{"compound": "Si-terminated C49-TiSi2(021) with one Ti atom 1.0 Å below the surface replaced by B", "system": "axes a < c < b, B relaxes off the site", "method": "RPBE on rescaled rev-vdW-DF2 geometries", "remark": "the same calculation in rev-vdW-DF2 missed its lab check on pure metals; the real surface would probably be partly covered by its own adatoms; a host atom moved far off its site; metastable, as a structure with a displaced host atom lies lower", "substitution energy (B taken from gaseous BH3 minus 3/2 H2, Ti returned to solid Ti) [eV]": 2.21}
{"compound": "Cl in place of one Sc atom 2.6 Å below the Al/Sc-terminated Al3Sc(111) surface", "system": "Cl relaxes off the site", "method": "BEEF-vdW on rescaled rev-vdW-DF2 geometries", "remark": "the same calculation in rev-vdW-DF2 missed its lab check on pure metals", "substitution energy (Cl taken from gaseous HCl minus ½ H2, Sc returned to solid Sc) [eV]": 3.22, "segregation energy (from the like site 4.9 Å deep, negative if this site is favored) [eV]": -1.22}
{"compound": "one Zn atom replacing one Si atom 4.4 Å under the Si-terminated (112) face of MoSi2 in its tetragonal form", "method": "RPBE on rescaled rev-vdW-DF2 geometries", "remark": "the same calculation in rev-vdW-DF2 missed its lab check on pure metals", "substitution energy (Zn taken from solid Zn, Si returned to solid Si) [eV]": 1.25}
{"compound": "W substituting for one Si atom at a depth of 3.0 Å in Co/Si-terminated CoSi(100)", "method": "rev-vdW-DF2", "remark": "this method missed its lab check on pure metals; the clean slab may be magnetic", "substitution energy (W taken from solid W, Si returned to solid Si) [eV]": 2.04}
{"compound": "NiAl(110) slab with one Ge atom substituted at the Al site 4.2 Å below its Al/Ni-terminated surface", "method": "BEEF-vdW on rescaled rev-vdW-DF2 geometries", "remark": "the same calculation in rev-vdW-DF2 missed its lab check on pure metals", "substitution energy (Ge taken from solid Ge, Al returned to solid Al) [eV]": 1.13}
{"compound": "Pt in place of one Nb atom 4.1 Å below the Si-terminated NbSi2(10-12) surface", "method": "RPBE on rescaled rev-vdW-DF2 geometries", "remark": "the same calculation in rev-vdW-DF2 missed its lab check on pure metals", "substitution energy (Pt taken from solid Pt, Nb returned to solid Nb) [eV]": 1.44}
{"compound": "Ge_Ir defect 0.6 Å beneath the Si-terminated (011) surface of IrSi", "system": "unit cell with b < a < c, Ge leaves the site during geometry optimization", "method": "BEEF-vdW on rescaled rev-vdW-DF2 geometries", "remark": "the same calculation in rev-vdW-DF2 missed its lab check on pure metals; metastable, as the impurity lies lower away from the site", "substitution energy (Ge taken from solid Ge, Ir returned to solid Ir) [eV]": 0.80}
{"compound": "As in place of one N atom 4.3 Å below the TiN(100) surface", "method": "r2SCAN+rVV10 on rescaled rev-vdW-DF2 geometries", "remark": "the same calculation in rev-vdW-DF2 missed its lab check on pure metals; run without spin, though it may be magnetic", "substitution energy (As taken from gaseous AsH3 minus 3/2 H2, N returned to gaseous NH3 minus 3/2 H2) [eV]": 4.98}
{"compound": "Ru/Si-terminated RuSi(110) (CsCl structure) with one Si atom at a depth of 2.1 Å replaced by Zn", "method": "BEEF-vdW on rescaled rev-vdW-DF2 geometries", "remark": "the same calculation in rev-vdW-DF2 missed its lab check on pure metals", "substitution energy (Zn taken from solid Zn, Si returned to solid Si) [eV]": 1.01, "segregation energy (from the like site 4.2 Å deep, negative if this site is favored) [eV]": 0.27}
{"compound": "In in place of one Mo atom 4.6 Å below the Mo(100) surface", "method": "r2SCAN+rVV10 on rescaled rev-vdW-DF2 geometries", "remark": "the same calculation in rev-vdW-DF2 missed its lab check on pure metals", "substitution energy (In taken from gaseous InH3 minus 3/2 H2, Mo returned to solid Mo) [eV]": -0.79}
{"compound": "Si substituting for one Ni atom at a depth of 3.8 Å in Si-terminated NiSi2(111)", "method": "BEEF-vdW on rescaled rev-vdW-DF2 geometries", "remark": "the same calculation in rev-vdW-DF2 missed its lab check on pure metals", "substitution energy (Si taken from solid Si, Ni returned to ferromagnetic solid Ni) [eV]": 2.83}
{"compound": "P in place of one Si atom in the top plane of the Si-terminated MnP-type RhSi(011) surface", "system": "b < a < c setting", "method": "RPBE on rescaled rev-vdW-DF2 geometries", "remark": "the same calculation in rev-vdW-DF2 missed its lab check on pure metals", "substitution energy (P taken from gaseous PH3 minus 3/2 H2, Si returned to solid Si) [eV]": 0.06, "segregation energy (from the like site 4.2 Å deep, negative if this site is favored) [eV]": -0.27}
{"compound": "single C-for-Ru substitution in the terminating Al/Ru plane of RuAl(110)", "system": "C does not stay on-site when relaxed", "method": "BEEF-vdW on rescaled rev-vdW-DF2 geometries", "remark": "the same calculation in rev-vdW-DF2 missed its lab check on pure metals", "substitution energy (C taken from gaseous CH4 minus 2 H2, Ru returned to solid Ru) [eV]": 2.66, "segregation energy (from the like site 4.2 Å deep, negative if this site is favored) [eV]": -1.60}
{"compound": "Mo in place of one Si atom in the top plane of the Co/Si-terminated CoSi2(110) surface", "system": "Mo relaxes off the site", "method": "r2SCAN+rVV10 on rescaled rev-vdW-DF2 geometries", "remark": "the same calculation in rev-vdW-DF2 missed its lab check on pure metals", "substitution energy (Mo taken from solid Mo, Si returned to solid Si) [eV]": 1.40, "segregation energy (from the like site 3.8 Å deep, negative if this site is favored) [eV]": 0.53}
{"compound": "Ti substituting for one Si atom at a depth of 1.6 Å in Ni/Si-terminated NiSi(010)", "system": "b < a < c setting", "method": "rev-vdW-DF2", "remark": "this method missed its lab check on pure metals", "substitution energy (Ti taken from solid Ti, Si returned to solid Si) [eV]": 0.35, "segregation energy (from the like site 5.0 Å deep, negative if this site is favored) [eV]": -0.39}
{"compound": "As in place of one Rh atom 5.2 Å below the Rh(110) surface", "method": "r2SCAN+rVV10 on rescaled rev-vdW-DF2 geometries", "remark": "the same calculation in rev-vdW-DF2 missed its lab check on pure metals", "substitution energy (As taken from gaseous AsH3 minus 3/2 H2, Rh returned to solid Rh) [eV]": -0.85}
{"compound": "single fluorine atom substituted into the tungsten lattice 1.5 Å beneath the (100) face", "system": "F does not stay on-site when relaxed", "method": "rev-vdW-DF2", "remark": "this method missed its lab check on pure metals; metastable, as a structure with a displaced host atom lies over 1 eV lower", "substitution energy (F taken from gaseous HF minus ½ H2, W returned to solid W) [eV]": 4.22, "segregation energy (from the like site 4.6 Å deep, negative if this site is favored) [eV]": -0.73}
{"compound": "single aluminum atom substituted into the ruthenium lattice 3.0 Å beneath the (10-10) face", "method": "r2SCAN+rVV10 on rescaled rev-vdW-DF2 geometries", "remark": "the same calculation in rev-vdW-DF2 missed its lab check on pure metals", "substitution energy (Al taken from solid Al, Ru returned to solid Ru) [eV]": -0.65, "segregation energy (from the like site 4.6 Å deep, negative if this site is favored) [eV]": 0.01}
{"compound": "stepped Ir(211) with one Ir atom at a depth of 0.7 Å replaced by Mo", "method": "r2SCAN+rVV10 on rescaled rev-vdW-DF2 geometries", "remark": "the same calculation in rev-vdW-DF2 missed its lab check on pure metals", "substitution energy (Mo taken from solid Mo, Ir returned to solid Ir) [eV]": -1.01, "segregation energy (from the like site 4.6 Å deep, negative if this site is favored) [eV]": 0.13}
{"compound": "Ni-substituted TaSi2(10-12) (Si-terminated, one Si → Ni, site depth 4.2 Å)", "method": "BEEF-vdW on rescaled rev-vdW-DF2 geometries", "remark": "the same calculation in rev-vdW-DF2 missed its lab check on pure metals", "substitution energy (Ni taken from ferromagnetic solid Ni, Si returned to solid Si) [eV]": 1.02}
{"compound": "S_Mo defect 2.4 Å beneath the Si-terminated (110) surface of Mo3Si", "method": "BEEF-vdW on rescaled rev-vdW-DF2 geometries", "remark": "the same calculation in rev-vdW-DF2 missed its lab check on pure metals", "substitution energy (S taken from gaseous H2S minus H2, Mo returned to solid Mo) [eV]": 2.09, "segregation energy (from the like site 4.1 Å deep, negative if this site is favored) [eV]": 0.20}
{"compound": "substitutional Hf at a top-layer Al site of the Al/Ir-terminated IrAl(110) surface", "method": "RPBE on rescaled rev-vdW-DF2 geometries", "remark": "the same calculation in rev-vdW-DF2 missed its lab check on pure metals", "substitution energy (Hf taken from solid Hf, Al returned to solid Al) [eV]": -0.41, "segregation energy (from the like site 4.4 Å deep, negative if this site is favored) [eV]": -0.70}
{"compound": "Si-terminated tetragonal WSi2(112) with one W atom 1.2 Å below the surface replaced by Al", "method": "RPBE on rescaled rev-vdW-DF2 geometries", "remark": "the same calculation in rev-vdW-DF2 missed its lab check on pure metals", "substitution energy (Al taken from solid Al, W returned to solid W) [eV]": 2.07, "segregation energy (from the like site 5.1 Å deep, negative if this site is favored) [eV]": -0.10}
{"compound": "Al-for-W substitution in amorphous Ru46W28N26", "system": "site average", "method": "RPBE on r2SCAN geometries", "remark": "not checked against measurements; a learned potential made the glass; only 2 sites gave a value", "substitution energy (against bulk Al and bulk W) [eV]": -0.44}